First-principles data

Within PBE0, Mg on Hf's site next to Sc on Hf's site in monoclinic HfO2 in P21/c (remark: the host may rearrange around Mg_Hf(+1)) is found to have a binding energy of the complex (> 0 is attractive) for (Mg(Hf)–Sc(Hf))⁰ from Mg(Hf)⁺ + Sc(Hf)⁻ of 0.68 eV.